Calculated properties

| Formula | Case | Method | Remark | Ea from the adsorbed reactant [eV] |
|---|---|---|---|---|
| dissociation of adsorbed SiH₂I₂ into SiH₂I* and I* on Si-terminated TaSi₂(10-12) bearing 7.9 CH₃ per nm² | 1.53 nm² cell | r2SCAN+rVV10//rev-vdW-DF2 | the same calculation in rev-vdW-DF2 missed its lab check on clean surfaces' barriers; the surface itself rearranges; an adsorbed state may be short-lived; it may split as it lands; the layer has a lower arrangement that the search missed; a lower path, on which other bonds change too, may exist; the barrier may be too low, as DFT didn't follow the whole path | 2.20 |